Calculated properties

Pd₅Si [#12] by r2SCAN => interband ε_2 at 3 eV 11, interband ε_2 at 5 eV 5.3